Computed values

[rev-vdW-DF2] the reaction HCOOH* → CHOH* + O* on Mo(110) precovered with 1.8 CH2CHCHCH2 per nm², 1.12 nm² cell (remark: this method missed its lab check on clean surfaces' barriers; the layer has a lower arrangement that the search missed; the barrier may be too high, as the path starts above the reactants' lowest state): reaction barrier measured from the adsorbed reactant = 0.43 eV, reverse activation barrier from the separately adsorbed products = 1.66 eV, difference in gas-referenced transition-state energy between the covered and clean surfaces (covered − clean) = 0.12 eV
[rev-vdW-DF2] dissociation of adsorbed N2H4 into 2 NH2* on Rh(111) precovered with 1.9 EtCp nm⁻², 1.57 nm² cell (remark: this method missed its lab check on clean surfaces' barriers): reaction barrier measured from the adsorbed reactant = 0.42 eV, reverse activation barrier from the separately adsorbed products = 1.67 eV